LDA predicts that Y2MnZrS6 (yttrium manganese zirconium sulfide) in R3 (parallel spin alignment) has a magnetic moment of 0.50 μB per atom.

LDA gives the Mn-Co compound MnCo7 in P-6m2 (remark: doubtful) a magnetic moment of 0.73 μB per atom.

r2SCAN gives AgNi2VS4 (silver nickel vanadium sulfide) in P-42m ((001)-plane biaxial strain: +1%) a magnetic moment of 0.25 μB per atom.

r2SCAN gives Fe3O8SbZn2 in R-3m a magnetic moment of 0.93 μB per atom.

PBEsol gives Na2OsCl6 (sodium osmium chloride) in R-3 ((0001)-plane biaxial strain: -1.5%) a magnetic moment of 0.22 μB per atom.

PBEsol gives Zn3TlFeO6 (zinc thallium iron oxide) in R3m a magnetic moment of 0.27 μB per atom.

PBEsol gives Ti3VCrN5 (titanium vanadium chromium nitride) in R3m a magnetic moment of 0.20 μB per atom.

PBEsol gives WV2O6 (tungsten vanadium oxide) in C2 (alternating spin-up and spin-down (110) planes) a magnetic moment of 0.00 μB per atom.

PBEsol predicts that the Co-Pt-Cu compound Co2PtCu in P4mm (at the lattice parameters of Co2NiCu) has a magnetic moment of 0.79 μB per atom.

PBEsol gives the Mn-Fe-Ga compound MnFe3Ga4 in P4/mmm (at the lattice parameters of MnFe3Al4) a magnetic moment of 0.46 μB per atom.

r2SCAN gives Fe4Cd3Ge (iron cadmium germanide) in P4/mmm (at the lattice parameters of Fe4Al3Ge) (remark: doubtful: it relaxed to a cell whose proportions differ from the given one's by over 8%) a magnetic moment of 1.01 μB per atom.

PBEsol gives GdO4Sb in I4_1/a a magnetic moment of 1.17 μB per atom.